Simulation summary

Mg₃Zn₃Te₂Se₄ in #8 / revTPSS (remark: doubtful: it includes the strain energy of another functional's geometry) / enthalpy of mixing ΔH_mix from the P3m1 end members MgZnTe₂ and MgZnSe₂: 7.628 meV/atom